How well do first-principles methods describe Mn2SiO4 (Pnma)?

Shear modulus. In the lab it is 54.6 GPa (olivine, single crystal, 298 K, Hill average of single-crystal constants, resonance). Calculations give 53 GPa with r2SCAN+U, 51.7 GPa with PBE0, 46.1 GPa with PBE+U, 51 GPa with r²SCAN, 42.7 GPa with PBEsol, 51.7 GPa with HSE06, 50.3 GPa with SCAN, 44 GPa with optB86b-vdW, 38.6 GPa with PBE, 28.8 GPa with RPBE, 46.3 GPa with LDA, 57.6 GPa with r2SCAN0, 54.3 GPa with HSEsol and 51.7 GPa with r2SCAN+D4.

Longitudinal speed of sound. Measurements give 6.988 km/s (olivine, single crystal, 298 K, Hill average of single-crystal constants, resonance) and 6.99 km/s (300 K, isotropic average, from elastic constants). Calculations give 6.56 km/s with PBEsol, 6.78 km/s with MS2, 6.2 km/s with revPBE, 6.42 km/s with BEEF-vdW, 6.39 km/s with PBE, 6.6 km/s with optB86b-vdW, 6.69 km/s with LDA, 7 km/s with LAK, 5.94 km/s with BLYP, 6.59 km/s with vdW-DF3-opt2, 6.2 km/s with vdW-DF2, 6.88 km/s with r²SCAN, 6.64 km/s with PBE+U and 5.5 km/s with rVV10.

Néel temperature. In the lab it is 50 K (orthorhombic). Calculations give 47 K with r2SCAN+U.